DFT results

At the r2SCAN meta-GGA level, Ge [Fd-3m, #227] (compressed along the [100] axis, cell otherwise free to relax) shows a shortest Ge-Ge distance (among the unstrained crystal's neighbours, at the highest stress) of 2.45 Å and a longest Ge-Ge distance (among the unstrained crystal's neighbours, at the highest stress) of 2.45 Å.